Calculations on Hf3FeN (space group Cmcm) with PBEsol yield a density of states within about 0.4 eV of the Fermi level of 0.696 states/eV per atom. With HSE12, we obtain for Sb substituting for Zn in BaZnSe2 (space group P42/m) (1 in 8) a computed widest gap near the Fermi level of 1.300 eV, a computed gap between filled and empty levels of 1.300 eV, a net spin moment of the cell of 1 μB and a largest spin moment on one atom of 0.330 μB. With PBEsol, we obtain for tetragonal Rh<sub>5</sub>CuAl<sub>4</sub>(110) surface (space group P4/mmm) (film thickness 6.3 Å) a surface energy of 2.2 J/m2. With HSE06, we obtain for a neutral Si-on-Sn antisite in SnSi5CGe5 (space group Pmm2) (48-atom cell) a density of states within about 0.4 eV of the Fermi level of 0.048 states/eV per atom.